Calculated properties

Formula, Space group, Theory, Computed E_g [eV]
ZnGe2(NH3)2(CH3)2SeS3, P1, HSE06 hybrid DFT, 3.7
YVNi, P4/nmm, r2SCAN meta-GGA, 0.0
ThFe6Ni6, P4/nmm, r2SCAN meta-GGA, 0.0
O3-NaCoO2, R-3m, HSE06 hybrid DFT, 4.1
CoPd4Sb2, P6_3cm, r2SCAN+rVV10, 0.0
CuInAlTe4, P-1, r2SCAN+rVV10, 0.6
Cu2MnWTe5, P-421m, HSE06 hybrid DFT, 1.2
LaNbS3, Pnma, HSE06 hybrid DFT, 0.4
NaMn3CrSe5, Ama2, HSE06 hybrid DFT, 1.4
Cr2VO5, P21/c, r2SCAN+U, 0.9
Na3(ClO4)(O2), P-42m, HSE06 hybrid DFT, 3.1
NiAl2GeO6, R3, r2SCAN+U, 4.0